{"compound": "spinel Mg2SiO4", "system": "-3% biaxial strain in the (001) plane, other dimensions held", "method": "rigid-ion Morse (force field)", "E_strained − E_unstrained [meV per atom]": 25.66, "half-trace of the in-plane stress tensor (compression negative) [GPa]": -15.40}
{"compound": "LuNaS2", "space_group": "R-3m", "system": "+4.5% uniaxial strain along [1-100], other dimensions held", "method": "PBE", "E_strained − E_unstrained [meV per atom]": 15.22, "σ_uniaxial (tensile > 0) [GPa]": 4.640}
{"compound": "Al2InSc2N5", "space_group": "R-3m", "system": "+1.5% shear strain between [11-20] and [1-100]", "method": "PET-OMat-S+D3(BJ) (machine-learned potential)", "E_strained − E_unstrained [meV per atom]": 1.082, "σ_shear [GPa]": 2.235}
{"compound": "NiCo2Cu", "space_group": "Pmm2", "system": "+3.38% shear strain between [100] and [001]", "method": "MACE-MPA-0 (machine-learned potential)", "E_strained − E_unstrained [meV per atom]": 3.077, "σ_shear [GPa]": 2.627}